First-principles data

Li4VO2F3 [C2/m, No. 12] / the learned potential PET-OMATPES (at r²SCAN+U's structures) / energy above the mixture or the other candidate (machine-learning potential) 34 meV atom⁻¹ / machine-learned force field (MLFF) pressure in the DFT-optimised unit cell -1 GPa